Calculated properties

Formula	Space group	Case	Theory	Remark	Result
cubic Y2O3	Ia-3	Ge on Y's site next to interstitial H, charge +1, spin 1/2, on the Y site with 6 O at a mean 2.28 Å, about C1 symmetry, nucleus: Y with 6 O at 2.22 to 2.33 Å, 3.71 Å from the atom with the most spin	PBEsol on HSE06 geometries	this charge is never the stable one; the isotropic part lacks core polarization	⁸⁹Y Fermi contact coupling a_iso -9.03 MHz; A_dip(⁸⁹Y) (A∥ = A_iso + 2A_dip) -0.81 MHz
Ce-alloyed polar Pca2₁ ZrO2 with Ce on 12.5% of cation sites	-	Zr28Ce4O64 SQS (one configuration), (001) film strained biaxially by 0%, collective polarization reversal, anions crossing the cation planes, Pbcm-mediated	DFT (r2SCAN)	the same calculation in r2SCAN+rVV10 missed its lab check; real films switch at far lower fields	intrinsic coercive field from max. dE/dP along the path, forward switching 13.7 MV/cm; intrinsic switching field from the maximum slope of the energy path, backward 13.7 MV/cm
single W adatom on Ru_1ML/W(110) (pseudomorphic)	-	-	DFT (PBEsol)	the same calculation in r2SCAN+rVV10 missed its lab check on metal adatoms; the adatom is metastable, as it's lower once it enters or rearranges the surface; the clean slab's structure differs between functionals; the added element's arrangement is assumed	adatom adsorption energy E_ads (gas-phase atom as zero, negative if bound) -7.727 eV
diamond cubic Si	-	aluminum–gold complex (AlSi–AuSi), charge 0, spin 1, about C3v symmetry, nucleus: Si with 4 Si at 2.35 to 2.36 Å, 7.73 Å from the atom with the most spin, mean of 6 alike	PBEsol on HSE06 geometries	the ground state is unsure; the isotropic part lacks core polarization	Fermi-contact hyperfine coupling a for silicon-29 -2.69 MHz; b(²⁹Si) (A∥ = a + 2b) -1.00 MHz
amorphous In-Ga-Zn oxide (In:Ga:Zn = 1:4:1)	-	H atom (neighbours Ga at 1.54 Å (which has 3 O); nearest O at 2.52 and 2.63 Å) at an O vacancy with one H 4.3 Å away (charge 0; as H on metal; the missing O was bonded to 3 Ga; the metals nearest to the vacant site are Ga at 1.7 Å, Zn at 2.0 Å, In at 2.1 Å, Ga at 3.1 Å and Zn at 3.4 Å)	LAK on r²SCAN geometries	a learned potential made the glass; this form is never the stable one in HSE06	Ns↑ − Ns↓ in the atom's PAW sphere 0.001 electrons
In-Ga-Zn oxide (amorphous, 2:1:3 metal atomic ratio)	-	O atom (bonded to 1 In and 3 Zn; 2.47 Å from the defect) at an O vacancy holding one H (charge +1; as H on metal; the missing O was bonded to 1 Ga and 2 Zn; nearest metals Ga at 1.8 Å, Zn at 1.9 Å, Zn at 2.1 Å, Zn at 2.9 Å and Ga at 3.3 Å)	LAK on r²SCAN geometries	such values missed their lab check; a learned potential made the glass	¹⁷O quadrupole coupling constant (C_Q) 1.52 MHz
MoCl4* dissociation to MoCl3* + Cl* on NH/Mo(321) with 12.6 NH species/nm²	-	slab area 1.11 × 10⁻¹⁴ cm² per cell	optB88-vdW//rev-vdW-DF2	the same calculation in rev-vdW-DF2 missed its lab check on clean surfaces' barriers; any barrier to entering the layer is left out	apparent activation energy relative to the gas-phase reactant -3.75 eV
ruthenium (0001) bearing a complete H adlayer in the fcc positions	-	Ga atom (bonded to 3 Cl, and to Ru of the surface) of intact adsorbed GaCl3, θ = 0.99 nm⁻²	PBEsol ΔSCF on r²SCAN+rVV10 geometries	its lab check passed, but had no case like this; its calibration, in a metal, may not carry over	Ga 2p3/2 binding energy (referenced to the Fermi level, calibrated to one measured line) 1116.67 eV